{"formula": "pristine TiN(100)", "case": "reaction SiH3(NSi2H6) → SiH2(NSi2H6)* + H* at a full inhibitor layer of aniline (bound by aniline → C6H6N* + ½ H2; 4.5 per nm²), 1.78 nm² surface unit cell, gas-phase pressure of 10 Pa", "xc": "transition-state theory on rev-vdW-DF2//r2SCAN+rVV10", "remark": "not checked against measurements; with estimated vibrations", "log10 of the reverse rate constant in s⁻¹ (250 °C)": 12.9, "log10 of the reaction probability per collision (250 °C)": -22.8}
{"formula": "amorphous MoO3 with an OH density of 4.1 nm⁻², as a model of native Mo oxide", "case": "reaction Ru(tmm)(CO)3 → Ru(tmm)(CO)2* + CO (Ru(tmm)(CO)3 = tricarbonyl(trimethylenemethane)ruthenium) at a full inhibitor layer of pyridine (bound by pyridine → C5H4N* + H*; 2.0 per nm²), 1.46 nm² surface unit cell, gas-phase pressure of 10 Pa", "xc": "transition-state theory on HSE06-D3(BJ)//r2SCAN+rVV10", "remark": "not checked against measurements; its electronic state is in doubt; one patch of a glass that a learned potential made; with estimated vibrations", "log10 of the reverse rate constant in s⁻¹ (250 °C)": 9.0, "Arrhenius activation energy of desorption of the gaseous product (250 °C) [eV]": 0.27, "log10 of the rate constant of desorption of the gaseous product in s⁻¹ (250 °C)": 11.6, "log10 of the reaction probability per collision (250 °C)": -13.1}
{"formula": "clean W(110)", "case": "reaction MoF6 → MoF5* + F* at a full inhibitor layer of (dimethylamino)trimethylsilane (bound by SiMe3(NMe2) → SiC5H14N* + ½ H2; 2.0 per nm²), supercell area of 1.48 nm²", "xc": "r2SCAN+rVV10", "remark": "not checked against measurements; the inhibitors move aside, over an unknown barrier", "reaction energy (from the separated reactants to the adsorbed products) [eV]": -4.64}
{"formula": "dimerized Si(100)-(2×1) surface saturated with one H atom per dimer atom", "case": "reaction Ru(acac)2(CO)2 → Ru(acac)(CO)2* + acac* (opening one of the surface's Si-Si bonds; Ru(acac)2(CO)2 = bis(acetylacetonato)dicarbonylruthenium), 2.36 nm² surface unit cell, gas-phase pressure of 10 Pa", "xc": "transition-state theory on r2SCAN+rVV10", "remark": "this method missed its lab check on sticking probabilities; a higher saddle may lie on the way; a lower path may exist; other bonds change too; the product can fall back, so it assumes a further step that takes 1 s; the saddle may be that of another motion; with estimated vibrations", "log10 of the net rate per site in s⁻¹, ignoring competing reactions (150 °C)": -20.6, "log10 of the net rate per site in s⁻¹, ignoring competing reactions (250 °C)": -19.5, "log10 of the net rate per site in s⁻¹, ignoring competing reactions (350 °C)": -18.8, "log10 of the net rate per site in s⁻¹, ignoring competing reactions (450 °C)": -18.2}